Computed values

At the HSE06 level, rhombohedral thallium lead fluoride TlPbF3 (R3m) shows a computed smallest direct band-gap energy Eg,dir of 4.65 eV.
According to r2SCAN+U, orthorhombic cesium nickel oxide CsNiO2 (Pbca) has an E_f of -1.16 eV atom⁻¹.
At the r²SCAN level, hexagonal hafnium titanium lead boride Hf3Ti2PbB8 (P-6m2) shows a G of 171 GPa and a modulus of elasticity of 402 GPa.
According to r²SCAN, Mo (molybdenum) has a density of 10.19 g/cm3, an energy relative to competing phases of 2 meV atom⁻¹, an energy of cohesion of 5.63 eV atom⁻¹ and a DOS at EF of 0.55 per eV per atom. In experiments on Mo (Im-3m), the density is 10.2 g/cm³ (cubic) and the cohesive energy is 157.3 kcal/mol, or 6.821 eV per atom (heat of atomisation at 298 K).
At the Boltzmann equation in r2SCAN+U level, Ta2V4O9 (P3c1) shows a κC/(κP + κC) at T = 300 K (r2SCAN+U phonon BTE) of 2.60 % and an average frequency-normalised phonon broadening at 300 K from r2SCAN+U Boltzmann transport calculations of 1.25 %.
At the B3LYP level, Li2Ti2NbPd2AuCdAl2 (Imm2) shows a computed smallest direct band-gap energy Eg,dir of 1.25 eV, a computed energy gap including spin-orbit interaction of 1.16 eV, a density of 7.14 g/cm3 and an energy relative to competing phases of 121 meV atom⁻¹.
At the HSE06 level, rhombohedral ordered Mg0.5Cd0.5Te (R3m) shows a computed energy gap of 2.22 eV.
At the r²SCAN level, tetragonal intermetallic Hf4NbPtBi2 (I4/mcm) shows an E_f of -0.42 eV atom⁻¹.
According to r²SCAN, orthorhombic intermetallic Fe2Ir (Cmcm) has a G of 104 GPa and a modulus of elasticity of 269 GPa.
At the r2SCAN+U level, AlCrO3 (R3c) (temperature: 600) shows a Γ_4ph/Γ_total of heat-carrying phonons at 600 K (r2SCAN+U, BTE) of 5.2 % and a phonon mean free path at 50% cumulative lattice thermal conductivity at 600 K (BTE, r2SCAN+U) of 27.8 nm.
According to r²SCAN, Sc4SeS4 (C2/m) has a bulk modulus of 73 GPa.
According to r²SCAN, the (0001) surface of YZnGe (P63/mmc) has a surface energy per unit area of 1.52 J/m^2.
At the r2SCAN+U level, BaV2Si4O12 (C2/m) shows a computed smallest direct band-gap energy Eg,dir of 1.15 eV.
At the r²SCAN level, V5WSi2 (P-4m2) shows a bulk modulus of 222 GPa.
At the r2SCAN+U level, fingerite (Cu11V6O26) shows a phonon mean free path at 50% cumulative lattice thermal conductivity at 300 K (BTE, r2SCAN+U) of 21.7 nm, a Γ_4ph/Γ_total of heat-carrying phonons at 300 K (r2SCAN+U, BTE) of 17.3 % and a fraction of bulk lattice thermal conductivity retained at a grain size of 50 nm (300 K, r2SCAN+U) of 77 %.
According to r²SCAN, AlF3 (P6322) has a G of 83 GPa and a modulus of elasticity of 196 GPa.